the aqueous cleavage of the Si-Si bond of SiF-Si under the dimer of a nine-atom cage cut from Si(100) and capped with H (a cluster model of silicon) by F⁻, 3 further explicit waters, etchant at 1 mol/L, associative path by LC-ωPBE-D3(BJ)/SMD//B3LYP-D4 (remark: this method missed its lab check; no saddle was found, so a constrained structure stands in for it) → ΔG‡ of TS2 (Si–Si scission, 25 °C) measured from the separated reactants 81.0 kJ mol⁻¹, free-energy change at 25 °C on going from the isolated reactants to the third transition state (formation of the Si-O bond) 95.9 kJ mol⁻¹
La3PbC (space group Pm-3m), r2SCAN structure by PBEsol + Boltzmann transport with a constant mean free path (remark: the same calculation in r2SCAN missed its lab check) → 295 K ordinary Hall coeff. (low field, − for electrons, + for holes) -7.53 ×10⁻¹⁰ m³/C
4H-SiC(0001), with one H on each top Si atom, reaction Si-H* + HfCl4 → Si-HfCl3* + HCl (ligand exchange on a hydrogen-ended surface), 0.98 nm² simulation cell by RPBE//r2SCAN+rVV10 (remark: not checked against measurements; on the hexagonally stacked one of this polytype's two terraces) → transition-state energy relative to the adsorbed state 3.31 eV, transition state energy with respect to the isolated reactants 3.48 eV, reverse reaction barrier relative to the adsorbed product state 0.75 eV, energetic span of the reaction path, desorption included (largest rise from any state to a later one) 3.48 eV
InGaZnO4 in a low-density amorphous state at 5.24 g/cm³, Zn atom (bonded to 4 O at 1.95 to 2.00 Å), melt-quench model no. 2, without defects by r2SCAN with semicore states (remark: such values missed their lab check; a learned potential made the glass) → ⁶⁷Zn NMR quadrupolar coupling parameter C_Q -9.0 MHz
HF-mediated Ge–Si bond scission in the SiGe model cluster GeH(OH)2-SiH3 in water, 1 M etchant, 3 more waters treated explicitly, associative channel, distinct from the lowest-lying path found by DLPNO-CCSD(T)/CBS//B3LYP-D4 plus ωB97M-V/SMD solvation (remark: this method missed its lab check; ωB97M-V's barriers for Ge and SiGe are far above those from measured etch rates) → maximum Gibbs energy rise from the reactants or any minimum to a later transition state at 25 °C 175.1 kJ mol⁻¹
gas-phase dissociation AsH2(SMe) → AsH2 + SMe by B2GP-PLYP-D3(BJ)//ωB97X-D3(BJ) (remark: not checked against measurements) → BDE at 0 K 2.41 eV
bare (0001) surface of α-Al2O3, ordered monolayer of the alcohol C12H26O (R-OH → RO* + H*, R = dodecyl, H* on a surface anion), surface density 3.41 molecules per nm², 2 in each cell by optB88-vdW on rev-vdW-DF2 geometries (remark: this kind of calculation missed its lab check; such changes were mostly too negative) → change in work function after coating, taken as the vacuum-level step with band bending neglected 1.03 eV
Ni(CO)4 adsorbate on the clean (111) surface of copper, molecular adsorption, coverage 1.14 nm⁻² by r2SCAN+rVV10 → surface deformation energy 0.13 eV, energy cost of distorting the adsorbate from its free geometry to its adsorbed geometry 1.62 eV, interaction energy (E_int) of the distorted fragments, adsorbate and surface -2.94 eV, E_ads,nl (nonlocal dispersion part of the adsorption energy) -0.63 eV
a-SiO2 (4.1 OH/nm²), reaction O-H* + Ru(tmm)(CO)3 → O-Ru(CO)3(tmm·H)* (Ru(tmm)(CO)3 = tricarbonyl(trimethylenemethane)ruthenium), 1.45 nm² surface unit cell, gas-phase pressure of 10 Pa by transition-state theory on optB88-vdW//r2SCAN+rVV10 (remark: r2SCAN+rVV10 missed its lab check on sticking probabilities; one patch of a glass that a learned potential made; the product can fall back, so it assumes a further step that takes 1 s; the reference surface relaxed to a lower form; the slab has a lower form) → base-10 logarithm of the per-site net rate in s⁻¹ at 150 °C, assuming no competing reactions -0.4, base-10 logarithm of the per-site net rate in s⁻¹ at 250 °C, assuming no competing reactions -2.8, base-10 logarithm of the per-site net rate in s⁻¹ at 350 °C, assuming no competing reactions -4.6, base-10 logarithm of the per-site net rate in s⁻¹ at 450 °C, assuming no competing reactions -5.9
indium zinc oxide (amorphous, 1 In per 5 Zn), O atom (bonded to 4 Zn; 3.00 Å from the defect) at an O vacancy (charge 0; the missing O was bonded to 4 Zn; nearest metals Zn at 1.5 Å, Zn at 1.8 Å, Zn at 2.0 Å, Zn at 2.4 Å and Zn at 3.2 Å) by r2SCAN (remark: such values missed their lab check; a learned potential made the glass) → C_Q(¹⁷O) 2.18 MHz, asymmetry parameter of the nuclear quadrupole interaction 0.86
cleavage of adsorbed cyclo[CH(SiI3)CHCHCHCH] into adsorbed cyclopentadienyl and adsorbed SiI3 on the Si-terminated NiSi2(111) surface by optB88-vdW//rev-vdW-DF2 (remark: not checked against measurements) → ΔrE for separately adsorbed species -0.37 eV
aqueous conversion of [Hf(C2H3O2)(OH)3(H2O)2] (distorted octahedral, singlet, ligand bound by 1 carboxyl O) to [Hf(C2H3O2)(OH)3(H2O)] (octahedral, singlet, ligand bound by 2 carboxyl O), balanced by liquid water; ligand, in any protonation state: acetate by PBE0-D3(BJ)/SMD//B3LYP-D4 with no outer waters (remark: not checked against measurements) → standard ΔG at 25 °C 4.0 kJ mol⁻¹
Al3Lu (space group Pm-3m, #221), aluminum interstitial (Al_i) by PBEsol + dilute-defect thermodynamics (remark: not checked against measurements) → effective energy of formation of the defect at low temperature, stoichiometric crystal 2.22 eV
thermal ALD of Mo on Mo(110) using Mo(acac)3 and N2O, doses: 10 Pa for 2 s then 100 Pa for 10 s, with 5 s purges, acac: acetylacetonate by a mean-field microkinetic model on rev-vdW-DF2 (worse than guessing on published processes) (remark: this model missed its lab check; the precursor already loosens a ligand as it lands; the model has no sink for the precursor's carbon, so any that stays limits growth; saturation is unsure, as dense layers rebuild the surface; self-limited growth, with solid MoO2 favoured) → net growth per cycle (GPC) of Mo at 400 °C 1.4 atoms/nm²
a-HfO2 (6.7 OH/nm²), reaction OH* + pyrrole → NC4H4* + H2O, 1.19 nm² surface unit cell, gas-phase pressure of 10 Pa by transition-state theory on rev-vdW-DF2//r2SCAN+rVV10 (remark: not checked against measurements; one patch of a glass that a learned potential made) → −kB d ln k_des/d(1/T) of the gaseous product at 250 °C 0.84 eV, base-10 logarithm of the product desorption rate constant in s⁻¹ at 250 °C 8.2
a single Rh adatom on a free monolayer of MoS2, with one top S in 16 missing, unreacted with the surface by HSE06+D3(BJ)//r2SCAN+rVV10 (remark: the same calculation in r2SCAN+rVV10 missed its lab check) → −E_ads, relative to the free atom (positive for stable adsorption) 4.64 eV
NMe3 adsorbed on Ru(0001), with a quarter layer of O in hcp hollows (2×2), coverage 0.99 per nm², intact by r2SCAN+rVV10 (remark: not checked against measurements) → ΔE_ads (negative means binding) -1.52 eV
β-Ga2O3 (space group C2/m), vacancy of Ga, charge -3, on the Ga site with 4 O at 1.84 to 1.87 Å, atom: Ga with 6 O at 1.94 to 2.01 Å, part of the defect by HSE06 ΔSCF on r2SCAN geometries (remark: such values missed their lab check, which had only other elements) → Ga 2p XPS chemical shift vs. the mean of all gallium sites in the defect-free crystal -1.88 eV
gas-phase electron-impact dissociative ionization e + PF2Cl → PF2⁺ + Cl + 2e by r2SCAN-D4//ωB97X-D3(BJ) (remark: not checked against measurements) → thermochemical threshold at 0 K 12.71 eV
nickel diffusion along the Σ5 (310)[001] symmetric tilt grain boundary in fcc aluminum by PBEsol (remark: the same calculation in r2SCAN missed its lab check) → activation energy for diffusion along [001] (including any defect formation energy) 0.92 eV, activation energy for diffusion along [1-30] (including any defect formation energy) 1.50 eV, activation energy difference relative to bulk diffusion, along the easiest direction -0.71 eV, lowest grain-boundary diffusion activation energy relative to bulk, including the segregation energy -1.66 eV
CuAu-ordered GaAlAs2 (space group P-4m2), Fe on Ga's site, an ordered alloy, with the pure elements as reservoirs by r2SCAN with HSE06 band edges (remark: not checked against measurements) → formation energy for EF in the middle of the band gap 1.62 eV, favoured charge state with the Fermi energy at the middle of the band gap -1 e
atomic F adsorbed on Si-terminated Mo5Si3(110) by rev-vdW-DF2 → adsorption zero-point energy difference, adsorbed minus free state 0.05 eV, net atoms-in-molecules (AIM) charge of the adsorbate -0.87 e, ΔWF on adsorption, 1.01 nm² per adsorbate 0.27 eV, ω_max of the adsorbate (harmonic) 599 cm⁻¹
SiO2 on Si(001) (model 2), Si atom (bonded to 1 H at 1.49 Å, 1 O at 1.63 Å and 2 Si at 2.29 to 2.32 Å; bonded to the added H; 2.3 Å into the Si from the interface) at an O vacancy with added H (charge 0; spin moment 1 μB; 1.1 Å into the Si from the interface) in a stack by PBEsol ΔSCF on HSE06 geometries (remark: atoms' shifts narrowly missed their lab check; one small model of the interface; the mean of any spin-split line; the passivant doesn't stay bonded at the defect; the frozen core made Si's shifts 12% too large in test molecules) → Si 2p core-level binding-energy shift ΔEB from the average peak position inside the pristine silicon 0.59 eV
layered hexagonal (held flat) Al0.75Sc0.25N with Be on 4.17% of the cation sites and O on 4.17% of the anion sites, stress-free, one quasi-random Al34Sc12Be2N46O2 cell by LDA (remark: not checked against measurements) → a-axis length 3.363 Å, lattice parameter c 4.201 Å
polar o-HfO2 with 12.5% of the cations replaced by In and 3.12% of the O sites left vacant as compensation, at zero stress, single quasirandom Hf28In4O62 supercell without domain walls, tensor axes: 1 long axis, 3 along P (P = 0 in fluorite) by LDA (remark: not checked against measurements) → piezoelectric modulus d33 -2.3 pm/V, piezoelectric modulus d31 -1.6 pm/V, piezoelectric modulus d32 -1.3 pm/V, piezoelectric modulus d15 -0.7 pm/V, piezoelectric modulus d24 7.8 pm/V, thin-film piezoelectric coefficient d33,f along c, substrate-clamped -3.25 pm/V
wurtzite-type GaN with lanthanum substituted on 16.7% of the cation sites, (0001) film, εxx = εyy = -3%, single SQS cell (Ga40La8N48) by LDA (remark: the same calculation in HSE06 missed its lab check) → computed band gap (counting any defect levels) 1.33 eV
amorphous In-Ga-Zn oxide (In:Ga:Zn = 2:1:3), O atom (neighbours Zn at 2.04 Å (which has 5 O), In at 2.07 Å (3 O), In at 2.18 Å (6 O), In at 2.27 Å (6 O); 2.77 Å from the defect) at an O vacancy (charge +1; the missing O was bonded to 1 In and 2 Zn; nearest metals In at 1.4 Å, Zn at 2.5 Å, Zn at 2.8 Å, In at 3.0 Å and Zn at 3.2 Å) by HSE06 on r2SCAN geometries (remark: a learned potential made the glass; this form is never the stable one in HSE06) → s contribution to the local spin moment in the PAW sphere 0.006 electrons, spin-up minus spin-down p occupancy of the atom's PAW sphere 0.077 electrons
A-La2O3, missing oxygen atom (VO), 4-fold La-coordinated O site, mean distance 2.39 Å, total magnetic moment 1 μB for q = -1 and 2 μB for q = -2, metastable configuration for q = -1 by HISS (remark: one charge is never the lowest (negative U); the spin is unsure) → generalized coordinate change ΔQ, charge states -1/-2 2.77 amu^½ Å, maximum atomic displacement between charge states -1 and -2 0.18 Å
gaseous IrH(CO)4, name: tetracarbonylhydridoiridium by ωB97M-V without VV10//ωB97X-D3(BJ) → μ_tot 0.76 D
RuAl (space group Pm-3m, #221), silicon-on-aluminum substitution (SiAl) by optB86b-vdW on r2SCAN geometries (remark: not checked against measurements) → defect formation energy of dissolved Si, chemical potentials fixed by bulk Si and bulk Al -0.37 eV
amorphous In-Ga-Zn oxide (In:Ga:Zn = 1:2:1), O atom (bonded to 1 In and 2 Ga; 3.25 Å from the defect) at an O vacancy holding two H (charge +2; as one H on metal and a hydroxyl; the missing O was bonded to 1 In, 2 Ga and 1 Zn; nearest metals Ga at 1.7 Å, Ga at 2.2 Å, In at 2.4 Å, Zn at 2.5 Å and Zn at 3.6 Å) by HSE06 on r2SCAN geometries (remark: such values missed their lab check; a learned potential made the glass) → C_Q(¹⁷O) 5.58 MHz
dissociation of adsorbed C2H6 into adsorbed C2H5 and H on the Co/Si-terminated CoSi2(110) surface by harmonic transition-state theory on RPBE//rev-vdW-DF2 (remark: the reactant is unbound in this method, so this means little) → log10 kf(200 °C) in s⁻¹ 0.4, log10 kf(300 °C) in s⁻¹ 2.3, log10 kf(400 °C) in s⁻¹ 3.7